Simulation summary

nitrogen-doped polar orthorhombic Hf0.5Zr0.5O2 (space group Pca2_1), N on 3.12% of anion sites, compensating V_O on 1.56% of O sites, polar-phase (111) in-plane lattice, ε_∥ = +2%, this phase in its lowest-energy epitaxial orientation, single quasirandom Hf16Zr16O61N2 supercell; r²SCAN+rVV10; mean Hf charge state from Bader partitioning, positive for electron loss 2.72 e; mean Zr charge state from Bader partitioning, positive for electron loss 2.67 e; mean O charge state from Bader partitioning, positive for electron loss -1.36 e; mean N charge state from Bader partitioning, positive for electron loss -1.71 e
non-polar orthorhombic (Pbcn) HfO2 with N on 3.12% of the anion sites and H on 3.12% of the anion sites, unstrained Hf32O60N2H2 supercell; r²SCAN+rVV10; mean Hf charge state from Bader partitioning, positive for electron loss 2.72 e; mean O charge state from Bader partitioning, positive for electron loss -1.37 e; mean H charge state from Bader partitioning, positive for electron loss -0.68 e; mean N charge state from Bader partitioning, positive for electron loss -1.70 e